gas-phase dissociative electron attachment e⁻ + Hf(NMe2)4 → Hf(NMe2)3 + NMe2⁻ | B2GP-PLYP-D3(BJ)//ωB97X-D3(BJ) (remark: not checked against measurements) | thermochemical threshold energy at 0 K 3.73 eV
I⁻ + TeI₃⁺ ion-pair channel of gas-phase TeI₄ under electron impact | CCSD(T)//ωB97X-D3(BJ) (remark: not checked against measurements) | thermochemical threshold energy at 0 K 5.26 eV
gas-phase dissociative ionization e⁻ + n-C3F7 → C2F4 + CF3⁺ + 2 e⁻, parent molecule: heptafluoropropyl radical | B2GP-PLYP-D3(BJ)//ωB97X-D3(BJ) (remark: not checked against measurements) | thermochemical threshold energy at 0 K 10.80 eV
Cl atom elimination from WCl₅ upon gas-phase electron capture to leave the WCl₄⁻ anion | B2GP-PLYP-D3(BJ)//ωB97X-D3(BJ) (remark: not checked against measurements) | thermochemical threshold energy at 0 K 0.78 eV
the gas-phase ion-pair formation e⁻ + [AlMe2Cl]2 → AlMe2Cl⁺ + AlMe2Cl⁻ + e⁻ | PBE0-D3(BJ)//ωB97X-D3(BJ) (remark: not checked against measurements) | thermochemical threshold energy at 0 K 10.30 eV
the gas-phase ion-pair formation e⁻ + SnCl(OMe) → Sn(OMe)⁺ + Cl⁻ + e⁻ | CCSD(T)//ωB97X-D3(BJ) (remark: not checked against measurements) | thermochemical threshold energy at 0 K 7.06 eV
the gas-phase ion-pair formation e⁻ + Ta(O)H → TaH⁺ + O⁻ + e⁻ | B2GP-PLYP-D3(BJ)//ωB97X-D3(BJ) (remark: not checked against measurements; a ground state's spin is unsure) | thermochemical threshold energy at 0 K 14.02 eV
the gas-phase dissociative electron attachment e⁻ + GaMe2(AsH3) → GaMe(AsH3) + CH3⁻ | CCSD(T)//ωB97X-D3(BJ) (remark: not checked against measurements) | thermochemical threshold energy at 0 K 1.44 eV
the gas-phase dissociative electron attachment e⁻ + AlCl2(Me-amd) → AlCl(Me-amd) + Cl⁻, Me-amd: N,N'-dimethylacetamidinato | r2SCAN-D4//ωB97X-D3(BJ) (remark: not checked against measurements) | thermochemical threshold energy at 0 K 1.68 eV
the gas-phase dissociative electron attachment e⁻ + iBu → iPr + CH2⁻, parent molecule: isobutyl radical | CCSD(T)//ωB97X-D3(BJ) (remark: not checked against measurements) | thermochemical threshold energy at 0 K 3.45 eV
gas-phase ion-pair formation e⁻ + Mo(CO)5(PMe3) → Mo(CO)4(PMe3)⁻ + CO⁺ + e⁻ | ωB97M-V//ωB97X-D3(BJ) (remark: not checked against measurements) | thermochemical threshold energy at 0 K 14.58 eV
F atom elimination from WH₂F₄ upon gas-phase electron capture to leave the WH₂F₃⁻ anion | B2GP-PLYP-D3(BJ)//ωB97X-D3(BJ) (remark: not checked against measurements; a ground state's spin is unsure) | thermochemical threshold energy at 0 K 2.74 eV
gas-phase electron-impact dissociative ionization e + CF₃OO → CF₃⁺ + O₂ + 2e, parent molecule: trifluoromethylperoxyl radical | PBE0-D3(BJ)//ωB97X-D3(BJ) (remark: not checked against measurements) | thermochemical threshold energy at 0 K 10.59 eV
e + SeO(OH)₂ → O + Se(OH)₂+ + 2e (dissociative ionization, gas phase) | CCSD(T)//ωB97X-D3(BJ) (remark: not checked against measurements) | thermochemical threshold energy at 0 K 12.96 eV
gas-phase DEA channel NbF₅(CO) + e⁻ → NbF₅⁻ + CO | B2GP-PLYP-D3(BJ)//ωB97X-D3(BJ) (remark: not checked against measurements) | thermochemical threshold energy at 0 K -1.49 eV
gas-phase dissociative electron attachment e⁻ + SiF(OMe)3 → Si(OMe)3⁻ + F | B2GP-PLYP-D3(BJ)//ωB97X-D3(BJ) (remark: not checked against measurements) | thermochemical threshold energy at 0 K 5.71 eV
Cl⁻ + GaBr₂⁺ ion-pair channel of gas-phase GaClBr₂ under electron impact | r2SCAN-D4//ωB97X-D3(BJ) (remark: not checked against measurements) | thermochemical threshold energy at 0 K 8.37 eV
dissociative attachment of an electron to an isolated Sn(C3H5) molecule to give the allyl anion and atomic tin | CCSD(T)//ωB97X-D3(BJ) (remark: not checked against measurements; an atom's spin-orbit lowering may be too small) | thermochemical threshold energy at 0 K 1.57 eV
gas-phase dissociative ionization e⁻ + GeMe2I → GeMe2⁺ + I + 2 e⁻ | PBE0-D3(BJ)//ωB97X-D3(BJ) (remark: not checked against measurements) | thermochemical threshold energy at 0 K 9.82 eV
I atom elimination from NbI₃ upon gas-phase electron capture to leave the NbI₂⁻ anion | CCSD(T)//ωB97X-D3(BJ) (remark: not checked against measurements; includes a large, rough spin-orbit shift) | thermochemical threshold energy at 0 K 0.96 eV
dissociative attachment of an electron to an isolated GeCl₃(O₂CH) molecule to give atomic chlorine and the rearranged anion GeCl₂(O₂CH)⁻ | r2SCAN-D4//ωB97X-D3(BJ) (remark: not checked against measurements) | thermochemical threshold energy at 0 K -0.11 eV
gas-phase dissociative ionization e⁻ + Al(nBu)Cl2 → AlCl2⁺ + nBu + 2 e⁻ | B2GP-PLYP-D3(BJ)//ωB97X-D3(BJ) (remark: not checked against measurements) | thermochemical threshold energy at 0 K 11.17 eV
the gas-phase dissociative electron attachment e⁻ + Rh(allyl)2 → Rh(allyl)⁻ + allyl | r2SCAN-D4//ωB97X-D3(BJ) (remark: not checked against measurements) | thermochemical threshold energy at 0 K 2.27 eV
e + SnClBr₂ → Br + SnClBr+ + 2e (dissociative ionization, gas phase) | ωB97M-V//ωB97X-D3(BJ) (remark: not checked against measurements) | thermochemical threshold energy at 0 K 11.02 eV
the gas-phase dissociative electron attachment e⁻ + ZrCpBr → ZrBr⁻ + Cp | ωB97M-V//ωB97X-D3(BJ) (remark: not checked against measurements) | thermochemical threshold energy at 0 K 3.82 eV
gas-phase ion-pair formation e⁻ + APTES → CH3CH2OSi(CH2CH2)(OCH2CH3)2⁻ (rearranged) + CH2NH2⁺ + e⁻, parent molecule: (3-aminopropyl)triethoxysilane | ωB97M-V//ωB97X-D3(BJ) (remark: not checked against measurements) | thermochemical threshold energy at 0 K 8.95 eV
gas-phase dissociative electron attachment e⁻ + ZrMeCl → ZrCl⁻ + CH3 | PBE0-D3(BJ)//ωB97X-D3(BJ) (remark: not checked against measurements; a ground state's spin is unsure) | thermochemical threshold energy at 0 K 2.09 eV
I atom elimination from RuI₂(CO)₄ upon gas-phase electron capture to leave the RuI(CO)₄⁻ anion | r2SCAN-D4//ωB97X-D3(BJ) (remark: not checked against measurements) | thermochemical threshold energy at 0 K -0.83 eV
Cl⁻ + MoH₂Cl₂⁺ (rearranged) ion-pair channel of gas-phase MoH₂Cl₃ under electron impact | B2GP-PLYP-D3(BJ)//ωB97X-D3(BJ) (remark: not checked against measurements; a ground state's spin is unsure) | thermochemical threshold energy at 0 K 8.53 eV
gas-phase dissociative ionization e⁻ + SnMe2I2 → SnMe2I + I⁺ + 2 e⁻ | PBE0-D3(BJ)//ωB97X-D3(BJ) (remark: not checked against measurements) | thermochemical threshold energy at 0 K 13.18 eV
gas-phase dissociative ionization e⁻ + MoCp(OMe)2 → MoCp(OMe) + OCH3⁺ (rearranged) + 2 e⁻ | r2SCAN-D4//ωB97X-D3(BJ) (remark: not checked against measurements) | thermochemical threshold energy at 0 K 10.63 eV
reaction TeO₂Br(g) + e⁻ → TeOBr(g) + O⁻(g) | CCSD(T)//ωB97X-D3(BJ) (remark: not checked against measurements) | thermochemical threshold energy at 0 K 1.09 eV